Calculated properties

## aqueous [Cr(NH3)(H2O)5]²⁺, octahedral, quintet
B3LYP-D4/C-PCM with no outer waters results
Cr-NH3 coordination bond length: 2.117 Å
shortest bond distance between chromium and an aqua ligand: 2.103 Å
d_max(Cr–OH2): 2.434 Å